{"formula": "Ni7LiCu4", "sg": "Pmm2", "xc": "GGA-PBEsol", "ΔE_f [eV per atom]": 0.01}
{"formula": "NbPd7", "sg": "I4/mmm", "case": "(100) surface, 5.9 Å film", "xc": "r²SCAN", "mean distance to the closest neighbouring atom [Å]": 2.695, "height difference between the highest and lowest nuclei in the film [Å]": 4.021, "shortest interatomic contact [Å]": 2.628}